Computed values

(101) CuAl2-type dichromium boride surface, thickness t = 11.4 Å by DFT (LDA) (remark: doubtful: it includes the strain energy of another functional's geometry) → surface energy 3.98 J/m²
Ti5Ge3N (space group P63/mcm), neutral N vacancy, 36-atom cell, from the pure elements by DFT-PBEsol → defect formation energy 2.94 eV